Simulation summary

crystal & symmetry & case & theory & remark & temperature of complete disorder from a cluster expansion fitted to a machine-learned potential [K] \\
\hline
Pd$_{5}$CuHg$_{3}$ & I4mm & pair: Cu Pd & PET-MAD, in a cluster expansion on structures that the potential relaxed and DFT didn't & or higher & 4000 \\